Ta3Cu2Al3(11-20) surface (space group P3m1), 8.7 Å thick film; HSE06; calculated band gap 0.0 eV
In5Te6 (space group C2/m), neutral C interstitial, 33-atom cell; r2SCAN; density of states within about 0.4 eV of the Fermi level 0.256 states/eV per atom
Lu3Sc3In2O (space group Fmm2); MACE-MPA-0 (machine-learned potential); bulk modulus 64 GPa
Sn2PtS2Se4 (space group Cm); HSE06+D3(BJ); calculated band gap 1.3 eV
SrPbSe2 (space group R-3m), neutral Cu in an interstitial position, supercell of 28 atoms; HSE06; calculated widest gap near the Fermi level 2.051 eV; calculated gap between filled and empty levels 0.000 eV
Cs2Na3LiAs2 (space group Pm); r2SCAN; lattice constant a 7.164 Å; lattice constant b 4.974 Å; lattice constant c 7.250 Å
Sc6IrAg5 (space group Immm), Mg substituting for Ag (site 1 of 3), 1 out of 10; r2SCAN; density of states within about 0.4 eV of the Fermi level 0.739 states/eV per atom
Ba2Mg2AsPH2 (space group P31m); PET-MAD-S 1.6 (machine-learned potential); volume 22 Å³ per atom
PdAu4Ag4 (space group I4/mmm), Pt substituting for Ag, 1 out of 12; r2SCAN+SOC (remark: doubtful: it includes the strain energy of another functional's geometry); substitution energy 0.2 eV
Pt5Cu7 (space group P3m1); OFR2; density of states within about 0.4 eV of the Fermi level 0.536 states/eV per atom
Ta4NiAl (space group P4/mcc), Ge substituting for Al, 1 out of 4; HSE06; density of states within about 0.4 eV of the Fermi level 0.480 states/eV per atom
Na6S2O9 (space group I4/mmm), neutral vacancy on the O sublattice (6-fold site), vs. pure elements, 34 atoms/cell; r2SCAN; defect formation energy 5.6 eV
Ti6CN2 (space group P42/mnm), As substituting for N, 1 out of 8; HSE12s; density of states within about 0.4 eV of the Fermi level 0.392 states/eV per atom
Ca2VO4, (010)-cut slab, thickness: approx. 14 Å, indexing: ordered cell, substitution: Sr for outermost Ca; HSE12s; largest spin moment on one atom 0.869 μB
Cd2HgMg2S4Se (space group Imm2); SevenNet-l3i5 (machine-learned potential); energy of formation -0.7 eV per atom
Hf2Ru6C (space group Fm-3m); vdW-DF-cx; density of states within about 0.4 eV of the Fermi level 1.040 states/eV per atom
Mo6Ni7(10-11) surface (space group R-3m), 4.0 Å thick film; HSE06 (remark: doubtful: it includes the strain energy of another functional's geometry); surface energy 2.7 J/m²
Si3C (space group P-3m1), As substituting for Si (next to 1 C), 16.7% As-doped; vdW-DF-C09; density of states within about 0.4 eV of the Fermi level 0.200 states/eV per atom
Fe3Co5 (space group P4mm); r2SCAN+rVV10; density of states within about 0.4 eV of the Fermi level 0.662 states/eV per atom; spin polarisation near the Fermi level -59.78 %; largest spin moment on one atom 3.029 μB
SbSeCl, I substituting for Cl in a sheet, 1 in 12; HSE06 (remark: doubtful); electron affinity 4.4 eV
ScAuIn, (11-20)-cut slab, ~9 Å thick, outermost In replaced by Al; PBEsol; density of states within about 0.2 eV of the Fermi level 1.082 states/eV per atom
AuAlS2(110) surface (space group P2/c), 12.6 Å thick film; PBEsol; surface energy 0.7 J/m²
AgSbSe (space group Pnma); LC-ωPBE; onset of strong absorption (10 per μm) 5.400 eV; reflectance at 589 nm 16.99 %; refractive index at 589 nm 2.402; extinction coefficient at 589 nm 0.000; refractive index at 193 nm 3.209; extinction coefficient at 193 nm 0.921
MnNi2(001) surface (space group I41/amd), 21.5 Å thick film; HSE06; calculated band gap 0.0 eV
YZnIn2 (space group P4/mmm); r2SCAN+SOC; density of states within about 0.4 eV of the Fermi level 0.337 states/eV per atom
SrMg2PtGa(100) surface (space group I4mm), 8.7 Å thick film; PBEsol; density of states within about 0.2 eV of the Fermi level 0.548 states/eV per atom
theta-manganese mononitride, In substituting for Mn, 1 out of 16; HISS; density of states within about 0.4 eV of the Fermi level 0.171 states/eV per atom; spin polarisation near the Fermi level 18.12 %; net spin moment of the cell 4.634 μB; largest spin moment on one atom 3.875 μB
GaGeSb (space group P-3m1), neutral Ge vacancy, 24-atom cell, from the pure elements; PBEsol; defect formation energy 1.7 eV
AgSnBi(11-20) surface (space group R-3m), 9.0 Å thick film; PBEsol; work function 4.3 eV
ZrNbRu2 (space group P4/mmm), neutral antisite Ru on the Zr sublattice, supercell of 32 atoms; r2SCAN+SOC; density of states within about 0.4 eV of the Fermi level 0.651 states/eV per atom
InGaNAs(010) surface (space group Cm), 3.7 Å thick film; HSE06; calculated smallest direct gap 2.356 eV
Hf4MnRh3(110) surface (space group P4/mmm), 6.8 Å thick film; PBEsol; mean distance to the nearest neighbour 2.692 Å; distance between the film's outermost nuclei 4.713 Å; shortest distance between two atoms 2.620 Å